Computed values

- layered hexagonal aluminum nitride [P6$_3$/mmc], (10$\bar{1}$0) biaxial strain, ε = -0.75%: PBE strain-induced change in total energy 1.078 meV per atom, direction-averaged in-plane stress σ$_{ip}$ (positive for tension) -2.329 GPa
- wurtzite zinc selenide [P6$_3$mc], +2% biaxial strain parallel to (0001), zero out-of-plane strain: Stillinger-Weber (force field) strain-induced change in total energy 8.478 meV per atom, direction-averaged in-plane stress σ$_{ip}$ (positive for tension) 2.982 GPa
- CdZn$_4$S$_4$Te [R3m], (0001) biaxial strain, ε = -1%: PBE strain-induced change in total energy 1.930 meV per atom, direction-averaged in-plane stress σ$_{ip}$ (positive for tension) -1.167 GPa
- Sr$_6$Ru$_2$ZnO$_{12}$ [C2/m], (001) biaxial strain, ε = -1.2%: PBEsol strain-induced change in total energy 3.149 meV per atom, direction-averaged in-plane stress σ$_{ip}$ (positive for tension) -2.967 GPa
- Sn$_3$Ge$_8$Si$_3$ [Cm], +2.25% strain along the [001] axis, no transverse cell relaxation: SevenNet-0 (machine-learned potential) strain-induced change in total energy 2.905 meV per atom, uniaxial tensile stress (negative in compression) 1.621 GPa
- matlockite (PbFCl), +3% biaxial strain parallel to (001), zero out-of-plane strain: SevenNet-l3i5 (machine-learned potential) strain-induced change in total energy 11.23 meV per atom, direction-averaged in-plane stress σ$_{ip}$ (positive for tension) 2.698 GPa
- FePtNi [P3m1], +3% biaxial strain in the (0001) plane: EAM (force field) strain-induced change in total energy 19.99 meV per atom, direction-averaged in-plane stress σ$_{ip}$ (positive for tension) 8.348 GPa
- ZrS$_2$ (zirconium disulfide), nanosheet, uniaxial Δa/a$_0$ = -1.5%, with a the shortest lattice vector: GFN1-xTB (tight binding) strain-induced change in total energy 1.372 meV per atom, uniaxial stress (tension positive) -0.714 N/m